Simulation summary

[HSE06+D3(BJ)//r²SCAN+rVV10] a single Re adatom on β-Si3N4(10-10) with 4.5 NH2 and 4.5 NH per nm², unreacted with the surface (remark: the same calculation in r2SCAN+rVV10 missed its lab check): binding energy against the free atom (positive if bound) = 0.75 eV